First-principles data

## KNaRbSb (F-43m), (110) surface plane, 5.8-Å-thick slab
HISS results
calculated lowest direct band-gap energy E_dir: 0.610 eV

## CHfTi₂ (Cmmm), (100) surface plane, 4.6-Å-thick slab
DFT (PBEsol) results
work function Φ: 4.0 eV

## C₂Ge₈PbSi₈Sn (P1)
hybrid DFT (HSE06) results
formation energy: 0.3 eV/atom

## nickel digermanide (Fm-3m), (110) surface plane, 10.0-Å-thick slab
MACE-MPA-0 (machine-learned potential) results
surface energy γ: 0.8 J m-2

## Hf₃N₄O₂Zr (Amm2)
DFT (r2SCAN) results
remark: doubtful
electron effective mass m*: 0.35 m_e

## AgCa₂Y (P4mm), (110) surface plane, 10.3-Å-thick slab
DFT (r2SCAN) results
density of states within about 0.2 eV of the Fermi energy: 1.066 states/eV per atom

## Ag2Te2Se (C2/m), (100) surface, 10.4 Å film
mBEEF results
work function Φ: 5.3 eV

## Co₂FeGe₂ (Pmma), Sb incorporated on the Ge sublattice (9-fold site), with 25% antimony
r²SCAN+rVV10 results
density of states within about 0.4 eV of the Fermi energy: 0.632 states/eV per atom
spin polarization around the Fermi energy: -27.37 %
net spin magnetisation per cell: 6.798 μB
maximum spin magnetic moment on a single atom: 2.779 μB

## MgN₂Zr (I4₁/amd), (110) surface plane, 4.7-Å-thick slab
PET-OMAD-S (machine-learned potential) results
surface energy γ: 2.9 J m-2

## Cl₂O₂Os (I4/mmm), 2D form, 2 layers thick
DFT (LDA) results
remark: doubtful
magnetization M: 0.0 μB/atom

## CoNiSn₄ (R-3m), (11-20) surface plane, 8.7-Å-thick slab
HISS results
remark: doubtful
density of states within about 0.2 eV of the Fermi energy: 0.390 states/eV per atom

## Ba₂MnO₆Zr (Fm-3m)
DFT (PBEsol) results
remark: not the ground state
K_0: 174 GPa

## C₂TiZr (R-3m), (11-20) surface plane, 4.8-Å-thick slab
DFT (LDA) results
remark: doubtful: it includes the strain energy of another functional's geometry
surface energy γ: 3.9 J m-2

## NiPdSb₄ (P2₁/c)
PBEsol+DMFT results
largest screened d-shell local moment in the paramagnetic phase: 0.027 μB
maximum instantaneous local moment of a d shell: 0.995 μB
quasiparticle mass enhancement 1/Z: 1.046

## Sc6PtBi2 (P31m), neutral Sc interstitial, 27-atom cell
hybrid DFT (HSE06) results
density of states within about 0.4 eV of the Fermi energy: 0.629 states/eV per atom

## BaPtZn (P6₃/mmc), (11-20) surface plane, 8.8-Å-thick slab
r²SCAN+SOC results
density of states within about 0.2 eV of the Fermi energy: 0.418 states/eV per atom

## AsRh₄Sn₃ (Pm), Pt incorporated on the Rh sublattice (next to 1 As, 2 Rh and 5 Sn), 1 of 16 replaced
DFT (r2SCAN) results
density of states within about 0.4 eV of the Fermi energy: 0.382 states/eV per atom

## Cu₅Ni (Amm2)
DFT (r2SCAN) results
a-axis lattice constant: 4.125 Å
lattice parameter b: 2.518 Å
cell length c: 12.99 Å
mass per unit volume: 9.264 g/cc
average nearest-neighbour interatomic distance: 2.490 Å
minimum atomic pair distance r_min: 2.480 Å

## Ag₂CuPS₄ (I-4)
GW (G0W0@r²SCAN) results
calculated largest energy gap near the Fermi level: 2.063 eV
calculated highest occupied to lowest unoccupied eigenvalue gap: 2.063 eV

## Mo₆NbTa (P4/mmm), W incorporated on the Nb sublattice, 1 of 4 replaced
hybrid DFT (HSE06) results
remark: doubtful: it includes the strain energy of another functional's geometry
substitutional energy: 0.3 eV

## Nb₅Ti (Cmmm), (100) surface plane, 9.2-Å-thick slab
SG4 results
density of states within about 0.2 eV of the Fermi energy: 1.494 states/eV per atom

## InLa₂Zn (P4/mmm), (110) surface plane, 13.3-Å-thick slab
vdW-DF2 results
remark: doubtful: it includes the strain energy of another functional's geometry
surface energy γ: 0.7 J m-2

## C₃Nb₄TaV (P1), neutral vanadium-site vacancy, 36-atom simulation cell
r²SCAN+D3(BJ)-ATM results
density of states within about 0.4 eV of the Fermi energy: 0.473 states/eV per atom

## Ga6N3P2As (Pm), neutral Ga vacancy (site 4 of 6), 24-atom cell
hybrid DFT (HSE06) results
density of states within about 0.4 eV of the Fermi energy: 0.105 states/eV per atom